Computed values

Ga5ZnSe6 in P-3m1, No. 164; r2SCAN+D4; average electron effective mass: 0.17 m_e
AsI3 in R-3; r2SCAN meta-GGA; average electron effective mass: 1.02 m_e